Calculated properties

compound  symmetry  case  theory  remark  electron work function [eV]
Ga3Pt5  Cmmm  (010)-oriented surface, a half layer of Pt termination above Ga  r2SCAN  -  4.5
AgCu2SbTe4  I-42m  (001)-oriented surface, a half layer of Cu termination above 2 Te  r2SCAN+rVV10  -  4.8
β-W-type InNb3  -  (100)-oriented surface, Nb2In termination above Nb  r2SCAN  -  4.3
AgPS  Pnma  (011)-oriented surface, Ag termination above P  r2SCAN  -  5.3
Ag3RuSc2  P4/mmm  (001)-oriented surface, Ag termination above Sc  r2SCAN  -  4.1
Co3Ga2Ge  Cmmm  (110)-oriented surface, Ga termination above Co and Ge  r2SCAN  -  4.4
PtSiY  Pnma  (101)-oriented surface, Y2PtSi termination above Pt  r2SCAN  -  3.0
D03 LaMg3  -  (110)-oriented surface, LaMg3 termination above LaMg3  r2SCAN  -  3.6
CuF5Ni  P-1  (100)-oriented surface, F termination above F and CuNi  r2SCAN  The work function lies outside the usual range, so it may be wrong  6.9
Th3Tl5  Cmcm  (111)-oriented surface, Tl termination above Tl and Th  r2SCAN  -  3.9
Na2YbCdSb2  Pmc21  (001) surface, ending in half a plane of Na over Cd  r2SCAN+rVV10  -  3.6
MnFeCo6  Amm2  (011) surface, ending in half a plane of Co over MnCo  r2SCAN  -  4.4
Ge3La8Se5  R-3m  (10-11)-oriented surface, 2 Se (out of GeSe3) termination above 4 La  r2SCAN+rVV10  -  3.9
V3As2  P4/m  (110) surface, ending in half a plane of V over 2 As  r2SCAN  -  3.9
Pd2ScSn2  Pmmn  (001)-oriented surface, ScSn termination above Pd and Pd  r2SCAN  -  3.8
Cu4S16Ti7  R3m  (0001)-oriented surface, a half layer of Cu termination above Cu, 4 S, 3 Ti, 4 S and Cu  r2SCAN  -  5.0
C15 Laves phase CeIr2  -  (110)-oriented surface, a half layer of Ir termination above CeIr  r2SCAN  -  4.0
La3Al4Ge6  P-3m1  (10-10) surface, ending in AlGe (out of Al2Ge3) over AlGe (out of Al2Ge3) and 3 La  r2SCAN  -  3.7
Ge2IrLaMn  I-4m2  (103)-oriented surface, Ir termination above Ge  r2SCAN  -  4.1
Al2NiPt2ZnZr3  Amm2  (131)-oriented surface, NiAl termination above Zr  r2SCAN  -  4.3
AgCuGa4  P4/mmm  (100)-oriented surface, CuGa2 termination above AgGa2  r2SCAN  -  4.5
InPt2Y  P63/mmc  (10-10)-oriented surface, YPt2 termination above YPt2  r2SCAN  -  3.7
Ca2GaPt2  C2/c  (001)-oriented surface, a half layer of Ga termination above Ca  r2SCAN  -  3.1
CGaHf2  P63/mmc  (10-10)-oriented surface, Ga (out of Hf2Ga) termination above 2 Hf (out of Hf2Ga) and 2 C  r2SCAN  -  3.8
Ba4SrAu3  Cc  (102) surface, ending in BaSr0.5Au0.5 (out of Ba4SrAu2) over half a plane of Au, Ba3SrAu1.5 (out of Ba4SrAu2) and Au  r2SCAN  -  2.4
Ni5Pr  P6/mmm  (10-10)-oriented surface, PrNi termination above Ni  r2SCAN  -  3.3
Al2Tm  Fd-3m  (110)-oriented surface, TmAl termination above Al  r2SCAN  -  3.4
AgNdPb  P63mc  (10-12)-oriented surface, Ag termination above Pb and 2 Nd  r2SCAN  -  3.6
N2ScZr  P4/mmm  (100)-oriented surface, a half layer of ZrN termination above ScN  r2SCAN  -  1.9
Zr3Fe2Si3  Cmcm  (001) surface, ending in Zr over Fe  r2SCAN  -  3.6
hexagonal iron germanide  P6/mmm  (0001)-oriented surface, Fe3Ge termination above 2 Ge  r2SCAN  -  5.0
Al2GaY6  Immm  (011)-oriented surface, YAl termination above 2 Y  r2SCAN  -  3.6